## Sm₃Mg₂Al intermetallic in P-3m1
r²SCAN results
volume: 27.1 Å³/atom